DFT results

Calculations on the (112̄0) facet of gold chromium oxide (AuCrO₂) (R3̄m) (d_slab = 9.1 Å) with DFT-PBE yield a γ_surf of 1.16 J/m2. With DFT-PBEsol, we obtain for the (110) facet of Ti₂TaAl₃ intermetallic (Pmmm) (d_slab = 6.9 Å) a γ_surf of 1.96 J/m2. Calculations on L12-ordered Fe₃Pt(111) surface (d_slab = 8.5 Å) with WC (remark: doubtful: it includes the strain energy of another functional's geometry) yield a γ_surf of 2.22 J/m2. Experimentally, NbC (Fm-3m) has a mean surface energy of 2.35 J/m². Calculations on the (110) facet of NbC (niobium carbide) (F4̄3m) (d_slab = 6.8 Å) with DFT-PBEsol yield a γ_surf of 2.15 J/m2. With MACE-MPA-0 (machine-learned potential), we obtain for the (110) surface of B2 NiAl (Pm-3m) (12.2 Å film) a γ_surf of 1.57 J/m2. With PET-OMat-S+D3(BJ) (machine-learned potential), we obtain for rocksalt cadmium sulfide(001) surface (d_slab = 10.8 Å) a γ_surf of 0.56 J/m2. Calculations on In₂PAs(112̄0) surface (R3m) (d_slab = 4.2 Å) with DFT (LDA) (remark: doubtful: it includes the strain energy of another functional's geometry) yield a γ_surf of 0.61 J/m2. Calculations on Cd₂SeTe(112̄0) surface (P3m1) (d_slab = 6.6 Å) with PET-OMAD-S+D3(BJ) (machine-learned potential) yield a γ_surf of 0.47 J/m2.